Computed values

CAN-type AlPO4 at 293 K and 3.4 bar, 10% CF4 in N2, emptied to 0.02 bar; VASP (PBE-D3); cyclic working capacity: 0.246 mmol/g
STF-type SiO2 at 320 K and 1 bar, 5% Cl2 in N2, emptied to 0.02 bar; VASP (rev-vdW-DF2); cyclic working capacity: 0.308 mmol/g
GaPO<sub>4</sub> with the CAN topology at 365 K and 2 bar, 10% CF<sub>4</sub>/N<sub>2</sub> feed, P<sub>des</sub> = 0.02 bar; VASP (rev-vdW-DF2); cyclic working capacity: 0.184 mmol/g
SiGeO<sub>4</sub> in the SSZ-35 (STF) framework at 8 bar and 325 K, 5% Cl<sub>2</sub>/N<sub>2</sub> feed, P<sub>des</sub> = 0.02 bar; our DFT code (rVV10); cyclic working capacity: 0.594 mmol/g
BPO<sub>4</sub> with the ATS framework at 420 K and 8 bar, 10% CF<sub>4</sub>/N<sub>2</sub> feed, P<sub>des</sub> = 0.02 bar; our DFT code (rVV10); cyclic working capacity: 0.672 mmol/g; desorption percentage: 72.9 %